Simulation summary

With transition-state theory on HSE06-D3(BJ)//r²SCAN+rVV10 with a ωB97M-V cluster correction, we obtain for the etch step (*CH2)2(*O)SiF + H2O(g) → (*CH2)2SiF(OH) + *OH (H2O breaking the Si-O back bond; CH2 in place of two of the site's O neighbours) on α-cristobalite SiO<sub>2</sub> cut along the (101) plane and hydroxylated to 4.9 Q³ Si–OH groups per nm² (simulation box with 1.63 nm² in-plane area) (remark: r2SCAN+rVV10 missed its lab check on barriers) a log₁₀ of the barrier-crossing rate (s⁻¹ per free site) from the gas phase at 25 °C and 1 Torr of -20.1, a log₁₀ of the barrier-crossing rate (s⁻¹ per free site) from the gas phase at 250 °C and 1 Torr of -10.8, a log₁₀ of the barrier-crossing rate (s⁻¹ per free site) from the gas phase at 600 °C and 1 Torr of -5.8, a log10 of the elementary-step rate constant in s⁻¹ from the adsorbed state at T = 25 °C of -19.7, a log10 of the elementary-step rate constant in s⁻¹ from the adsorbed state at T = 250 °C of -6.3 and a log10 of the elementary-step rate constant in s⁻¹ from the adsorbed state at T = 600 °C of 0.8.